When the ligand transfer O* + SF4 → O-SF3* + F*, which hands F to a top Cu atom (originally bonded to 3 O) on CuO (111) surface, no adsorbates (surface area of 1.39 nm² per cell) is calculated with r2SCAN+rVV10 (remark: r2SCAN+rVV10 distorts this crystal's cell), the length of the new F-Cu bond in the product is 1.97 Å and the length of the new S-O bond in the product is 1.79 Å.